DFT results

When the reaction Mo(cht)(CO)3 → Mo(cht)(CO)2* + CO (Mo(cht)(CO)3 = tricarbonyl(cycloheptatriene)molybdenum) at a full inhibitor layer of butylphosphonic acid (bound by BuPO3H2 + OH* → PC4H10O3* + H2O; 3.4 per nm²), less one molecule per cell, on amorphous SiO2 surface bearing 4.1 OH groups per nm² (cell footprint 1.45 nm², gas pressure set to 10 Pa) is calculated with transition-state theory on r²SCAN+rVV10 (remark: not checked against measurements; a spectator ligand has slipped on or left its metal; from a constrained structure, not a true saddle; one patch of a glass that a learned potential made; the slab has a lower form; with estimated vibrations), the log10(net TOF / s⁻¹) at 150 °C, without competing reactions is -20.1, the log10(net TOF / s⁻¹) at 250 °C, without competing reactions is -16.5 and the log10(net TOF / s⁻¹) at 350 °C, without competing reactions is -14.0.